Simulation summary

SOGGA gives Zr2Ti3Ge4 in P21/c a density of states within about 0.4 eV of the Fermi level of 0.627 states/eV per atom.
rev-vdW-DF2 predicts that La2Pt3InGa4 in C222, #21 has a density of states within about 0.4 eV of the Fermi level of 0.554 states/eV per atom.
GGA-PBEsol predicts that a Se atom occupying an O lattice site (Se_O) in Zr3O in R-3c, #167 (1 out of 8) has a density of states within about 0.4 eV of the Fermi level of 0.663 states/eV per atom.
HSE gives a neutral Pt monovacancy (V_Pt) in Hf5Pt3 in P6_3/mcm, #193 (32-site supercell) a density of states within about 0.4 eV of the Fermi level of 0.519 states/eV per atom.
LDA gives a Ge atom occupying an Al lattice site (Ge_Al) (next to 4 Ag and 8 Al) in NiAgAl3 in I4mm, #107 (1 out of 15) a density of states within about 0.4 eV of the Fermi level of 0.403 states/eV per atom.
HSE predicts that a neutral Ba vacancy in BaRh2B2 in I4/mmm (25-atom cell) has a density of states within about 0.4 eV of the Fermi level of 0.236 states/eV per atom.
rev-vdW-DF2 gives a neutral Y vacancy in YPt4GaAl2 in R-3m (32-atom cell) a density of states within about 0.4 eV of the Fermi level of 0.338 states/eV per atom.
HSE03 predicts that a neutral Ti vacancy (next to 3 N) in Ti5Al2CN2 in R-3m (40-atom cell) has a density of states within about 0.4 eV of the Fermi level of 0.345 states/eV per atom.
MVS gives a neutral Sb monovacancy (V_Sb) in Zr4AlC2Sb in P-6m2, #187 (32-site supercell) a density of states within about 0.4 eV of the Fermi level of 0.428 states/eV per atom.
LDA gives a Cl atom occupying a Se lattice site (Cl_Se) (3-fold site) in Chevrel-phase SrMo6Se8 (1 out of 16) a density of states within about 0.4 eV of the Fermi level of 0.379 states/eV per atom.
GGA-PBEsol gives a neutral Zr vacancy in ZrV4Ru5 in P4/mmm (40-atom cell) a density of states within about 0.4 eV of the Fermi level of 1.200 states/eV per atom.
GGA-PBEsol predicts that La4PSbAs2 in Cmmm, #65 has a density of states within about 0.4 eV of the Fermi level of 0.214 states/eV per atom and an energy of mixing from La4PAs3 and La4PSb3 in the Cmmm structure of 4.531 meV/atom.
rev-vdW-DF2 gives bismuth on the iridium site in IrLaSiN in P4/nmm (substituted fraction x = 1/8) a density of states within about 0.4 eV of the Fermi level of 0.342 states/eV per atom.
r²SCAN+SOC predicts that NbIn in I4/mmm, #139 has a density of states within about 0.4 eV of the Fermi level of 0.599 states/eV per atom.
HSE predicts that Cr6SnSi in Pm-3, #200 has a density of states within about 0.4 eV of the Fermi level of 0.528 states/eV per atom and an energy of mixing from Cr3Si and Cr3Sn in the Pm-3n structure of 19.44 meV/atom.
rSCAN gives a neutral Hf-on-Ti antisite (next to 8 Ge and 4 Ti) in HfTi3Ge4 in Pmmm (32-atom cell) a density of states within about 0.4 eV of the Fermi level of 0.477 states/eV per atom.